Simulation summary

HfS2 (space group Pa-3) | SevenNet-l3i5+D3(BJ) (machine-learned potential) | bulk modulus: 106 GPa; vs lab value: HfS2 (P-3m1): bulk modulus 31.9 GPa
Hg2ZnSe3 (space group C2, no. 5) | PBE | bulk modulus: 15 GPa
ordered ZnS0.6Se0.4 (space group I-4m2, no. 119) | PET-OMat-S (machine-learned potential) | bulk modulus: 63 GPa
CrZn2Te3 (space group Imm2) | MACE-MPA-0 (machine-learned potential) | bulk modulus: 40 GPa
InGa4ScN6 (space group P3m1) | MACE-MPA-0 (machine-learned potential) | bulk modulus: 127 GPa
GaNbO4 (space group Cmmm, no. 65) | PET-OMat-S (machine-learned potential) | bulk modulus: 172 GPa
ZnO (space group F-43m) | PBEsol+D3 | bulk modulus: 131 GPa; vs lab value: ZnO (wurtzite, P63mc): bulk modulus 142.6 GPa
AlRhCo2 (space group R-3m, no. 166) | MACE-MPA-0 (machine-learned potential) | bulk modulus: 177 GPa
SrAs2O6 (space group P-31m), on the lattice of CaAs2O6 | PET-OMat-S (machine-learned potential) | bulk modulus: 154 GPa
Sc2YN3 (space group I4/mmm, no. 139) | PET-MAD-S 1.6 (machine-learned potential) | bulk modulus: 167 GPa
GaAlNP (space group P3m1, no. 156) | PBE | bulk modulus: 106 GPa
Cu2InAlO4 (space group P-3m1) | MACE-MPA-0 (machine-learned potential) | bulk modulus: 130 GPa